Simulation summary

We ran RPBE on zinc-blende gallium(III) nitride and found that its electron effective mass is 0.16 electron masses. Experimentally, it has an electron mass of 0.15 m_e (zincblende).
When Ba2LaNbO6 in C2/m (+1.5% biaxial strain in the (010) plane) is calculated with DFT-r2SCAN (remark: doubtful), the hole mass (harmonic mean over directions) is 2.291 m_e.
When GeScInTe4 in I-4m2, no. 119 is calculated with MACE-MPA-0 (machine-learned potential), the lowest optical phonon at the zone centre (negative if imaginary) is -67.73 cm⁻¹.
We ran PET-MAD-S 1.6 (machine-learned potential) on ZnZrH6 in R-3m, no. 166 and found that its volume is 6.7 Å³ per atom.
We ran PBE0@PBE on K3TaNb2O9 in Cm, no. 8 and found that its computed band gap is 4.55 eV.
We ran SevenNet-l3i5 (machine-learned potential) on Yb3SnO in Pm-3m and found that its shear modulus (Hill average) is 38.28 GPa, its Young's modulus (Hill average) is 96.38 GPa, its elastic constant C11 is 117.6 GPa, its elastic constant C12 is 41.11 GPa and its elastic constant C44 is 38.30 GPa.
When Ga2NP in P-4m2, no. 115 is calculated with DFT-r2SCAN, the volume is 15.4 Å³ per atom.
We ran DFT-PBE on LiVO2 in I41/amd, no. 141 (ε_[110] = -1.2%, uniaxial) and found that its magnetic moment is 0.00 μB per atom.
When MnSb2FeO6 in R3, no. 146 is calculated with PW91, the magnetic moment is 0.10 μB per atom.
We ran PET-OMat-S (machine-learned potential) on W4Mo3 in C2/m, no. 12 and found that its formation energy is -0.01 eV per atom.
We ran DFT-PBEsol on Pt2Ni2SiGe3 in Pm (+0.5% uniaxial strain along [001]) and found that its longest distance from Pt to its first shell of neighbours is 2.916 Å and its mean transverse strain is -0.177 %.
We ran DFT-PBEsol on K4BiPCl12 in R-3m and found that its computed band gap is 0.74 eV.
We ran MACE-MPA-0 (machine-learned potential) on La2PbZrO6 in R32, no. 155 and found that its volume is 17.3 Å³ per atom.
When SnSi4Ge5 in I-4, no. 82 (ε_[001] = +1%, uniaxial) is calculated with GLLB-SC, the hole mass (harmonic mean over directions) is 0.148 m_e.
We ran HSE06@PBE on Ga5P4Sb in I-4 and found that its computed smallest direct gap is 2.237 eV.
When Sr3CoIrO6 in R-3c, no. 167 (ε_biax = +1.5% in the (0001) plane) is calculated with DFT-PBEsol, the volume is 13.5 Å³ per atom.